Calculated properties

Mg (10-10) (P63/mmc)/Ni3Sn4 (100) (C2/m) interface by r²SCAN+rVV10 -> shortest interatomic distance across the interface 2.49 Å
P6222 NbSi2(10-10) on Pnma Na2S5(110) by r²SCAN+rVV10 -> shortest interatomic distance across the interface 2.14 Å, interface dipole potential -0.0890 eV
InGaO3 (0001) (P63/mmc)/C (111) (Fd-3m) interface by r²SCAN+rVV10 -> shortest interatomic distance across the interface 1.39 Å
K (111) (Im-3m)/CaF2 (111) (Fm-3m) interface by r²SCAN+rVV10 -> shortest interatomic distance across the interface 2.91 Å, interface dipole potential 0.602 eV